Compound & Symmetry & Method & Remark & Result \\
\hline
tetragonal Ag1 Fe2 Pt9 & No. 123 & r²SCAN & - & mean Bader charge (Fe) 1.06 e; mean Bader charge (Pt) -0.27 e; mean Bader charge (Ag) 0.32 e \\
K2Co3F8 & C2/m & r2SCAN+U & - & mean Bader basin volume (K) 19.8 Å³; mean Bader basin volume (Co) 9.6 Å³; mean Bader basin volume (F) 15.3 Å³ \\
trigonal F6 Hg1 K2 & No. 164 & HSE & - & theoretical band gap 2.4 eV \\
CsKBi2O4 & C2 & r²SCAN & - & mean electron effective mass 0.88 electron masses \\
tetragonal Ni1 Rh1 Sn1 & No. 129 & r²SCAN & - & field gradient Vzz (Sn) -4.25 ×10²¹ V/m²; field gradient's asymmetry (Sn) 0.00 \\
orthorhombic Bi2 Co1 O8 Ru1 & No. 65 & r2SCAN+U & - & quadrupole coupling size (Co) 94.8 MHz; highest NQR line (Co) 19.1 MHz; field gradient Vzz (Ru) 8.53 ×10²¹ V/m²; field gradient's asymmetry (Ru) 0.80; quadrupole coupling size (Ru) 94.9 MHz; highest NQR line (Ru) 25.9 MHz \\
triclinic As1 Cu2 Mn1 O6 & No. 1 & r2SCAN+U & - & Curie Weiss temperature -8.8 K \\
tetragonal Cu4 Mg1 Ti1 & No. 123 & r²SCAN & - & shear modulus 34.9 GPa; Young's modulus 95.2 GPa; Poisson ratio 0.36; density 6.68 g/cm³; hydrostatic bulk modulus 114 GPa; universal anisotropy index 19 \\
tetragonal Ca1 In9 Sc2 & No. 123 & r²SCAN & metallic, and in good metals electrons carry most of the heat & bulk over shear modulus 2.19; longitudinal sound speed 3.59 km/s; transverse sound speed 1.91 km/s; mean sound speed 2.14 km/s; Debye temperature 222 K; minimum lattice thermal conductivity 0.50 W/(m K) \\
orthorhombic In3 Mg4 Sn1 & No. 51 & r²SCAN & - & volume 23 Å³ per atom \\
monoclinic Ag1 Hf1 Li1 Se3 & No. 11 & r2SCAN shifted to the HSE06 gap & - & refractive index at 589 nm (at 37° from a) 3.06; refractive index at 589 nm (at 48° from c) 3.19; refractive index at 589 nm (along b) 4.02 \\
orthorhombic Ag2 Ni2 O5 & No. 69 & r2SCAN+U & - & field gradient Vzz (Ag) 7.54 ×10²¹ V/m²; field gradient's asymmetry (Ag) 0.03; field gradient Vzz (Ni) 3.67 ×10²¹ V/m²; field gradient's asymmetry (Ni) 0.41; quadrupole coupling size (Ni) 14.4 MHz; highest NQR line (Ni) 7.39 MHz \\
monoclinic Ca1 La1 O6 Ti2 & No. 3 & HSE & - & sizes of the largest moments within atomic spheres (Ti) 0.62 μB \\
hexagonal Hg1 Mg3 & No. 194 & r²SCAN & - & electrons per atom (filled shells, Hg 5d) 9.9; band centre from the Fermi level (filled shells, Hg 5d) -8.35 eV \\
monoclinic Cr3 Mn3 O8 & No. 12 & r2SCAN+U & - & electrons per atom (filled shells, Mn 3d) 5.1; band centre from the valence band top (filled shells, Mn 3d) -3.20 eV; electrons per atom (filled shells, Cr 3d) 4.1; band centre from the valence band top (filled shells, Cr 3d) -2.79 eV; electrons per atom (filled shells, O 2p) 5.1; band centre from the valence band top (filled shells, O 2p) -4.34 eV \\
AgCu2AsTe4 & I-42m & r2SCAN+rVV10 & - & electrons per atom (filled shells, As 4p) 3.1; band centre from the Fermi level (filled shells, As 4p) -4.84 eV; electrons per atom (filled shells, Te 5s) 1.8; band centre from the Fermi level (filled shells, Te 5s) -11.66 eV; electrons per atom (filled shells, Te 5p) 4.4; band centre from the Fermi level (filled shells, Te 5p) -3.31 eV \\